Computed values

When the Σ57 (871)[-111] symmetric tilt grain boundary in bcc Ta is calculated with r2SCAN meta-GGA, the minimum Ta–Ta separation is 2.61 Å.